Computed values

At the M06-SX level, Zr3Te2Se [R32] shows a V/N of 22.6 A^3/atom.